With r2SCAN, we obtain for Ca$_{2}$InO$_{6}$Ta (#14) a magnetic moment of 0.00 μB/atom.

With r2SCAN, we obtain for the (110) surface of L21 AgAuZn$_{2}$ (remark: on (110), O next to Zn, H to Au and Zn) an energy of H2O's fragments side by side in r2SCAN of -0.36 eV.

With r2SCAN, we obtain for CdCeRh (#63) (remark: the magnetic order is undecided) a largest atomic moment of 0.40 μB, a magnetisation of 0.00 T, a size of the spin polarisation at Fermi level of 0.00 % and a lead of parallel spins over the best other order of 0.0 meV per magnetic atom.

Calculations on a neutral vacant sulfur site (VS) in zinc-blende CdS (in the sulfur-rich limit) with r²SCAN+rVV10 yield a formation energy of 2.99 eV.

Calculations on O$_{5}$V$_{2}$ (#62) with the study of doping limits (r²SCAN+rVV10, against HSE06's band edges) yield a n-type doping limit below the conduction-band bottom of -0.30 eV, a p-type doping limit above the valence-band top of 2.00 eV and a lower doping limit of -0.30 eV.

With r2SCAN, we obtain for the (102) surface of Fe$_{11}$Os$_{5}$ (#123) a surface energy of 3.01 J/m2.

With r²SCAN+rVV10, we obtain for Mg2GaCr3S8 (R-3m) a density of 3.34 g/cm³, an energy above competing phases of 25 meV/atom and a cohesive energy of 4.22 eV/atom.

Calculations on the (011) surface of PPd$_{6}$ (#14) with r2SCAN yield a work function of 4.98 eV.

Calculations on CdLi$_{2}$O$_{4}$Ti (#91) with r2SCAN yield a bulk modulus of 118 GPa.

With r²SCAN+U, we obtain for FeNi$_{8}$O$_{16}$Zn$_{7}$ (#166) a formation energy of -1.40 eV/atom.

With r2SCAN, we obtain for the (111) surface of GaGeMo$_{6}$ (#200) a work function of 4.12 eV.

With PBEsol, we obtain for Os$_{2}$Si$_{2}$U (#139) a formation energy of -0.48 eV/atom.